First-principles data

Q: What does r2SCAN+rVV10 give for Tl3USn2Se6 (space group C2/m, monoclinic)?
A: The largest spin moment within a sphere is 1.41 μB.

Q: What does r²SCAN give for YV2Ga4 (space group I4/mmm, tetragonal)?
A: The largest spin moment within a sphere is 1.75 μB.

Q: What does r²SCAN give for VPd2Au6 (space group C2/m, monoclinic)?
A: The largest spin moment within a sphere is 2.25 μB.

Q: What does r²SCAN give for Sc2Mg2Fe (space group I4/mmm, tetragonal)?
A: The largest spin moment within a sphere is 2.37 μB.

Task: estimate the r²SCAN result for YRuO4 (space group P21/c).
Answer: largest spin moment within a sphere 1.37 μB and best other order less best altermagnet -1.3 meV per magnetic atom

Task: estimate the r2SCAN+U+rVV10 result for KCdCrCl6 (space group P-31c, trigonal).
Answer: largest spin moment within a sphere 2.75 μB

Task: estimate the r2SCAN+U+rVV10 result for Rb2LiVBr6 (space group C2/m, monoclinic).
Answer: largest spin moment within a sphere 1.84 μB

Task: estimate the r²SCAN result for TiVCr (space group I4mm, tetragonal).
Answer: largest spin moment within a sphere 1.91 μB